Computed values

Task: estimate the r²SCAN result for an O atom (neighbours In at 2.06 Å (which has 6 O), In at 2.12 Å (5 O), In at 2.13 Å (6 O); 3.21 Å from the defect) at an O vacancy (charge +1; the missing O was bonded to 3 In and 1 Ga; nearest metals In at 1.7 Å, Ga at 2.0 Å, In at 2.5 Å, In at 2.5 Å and Zn at 3.3 Å) in InGaZnO<sub>4</sub> (amorphous, low density, 5.53 g/cm³) (remark: a learned potential made the glass; this form is never the stable one in HSE06).
Answer: net s spin on the atom (in its PAW sphere) 0.004 electrons and net p spin on the atom (in its PAW sphere) 0.048 electrons